DFT results

Formula & Symmetry & System & Theory & Shear stress (true) at 1.4% applied shear strain [GPa] & Shear stress (true) at 3.5% applied shear strain [GPa] & Shear stress (true) at 7% applied shear strain [GPa] & Shear stress (true) at 10.5% applied shear strain [GPa] & Shear stress (true) at 14% applied shear strain [GPa] & Shear stress (true) at 17.5% applied shear strain [GPa] \\
\hline
InP & F-43m & ordered alloy with bismuth at a site fraction x = 1/8 on the phosphorus sublattice, F-43m In$_8$P$_7$Bi cell, zero net charge, (111)[11-2] shear deformation with all other strains free to relax & RPBE & 0.29 & 0.71 & 1.34 & 1.89 & 2.34 & 2.71 \\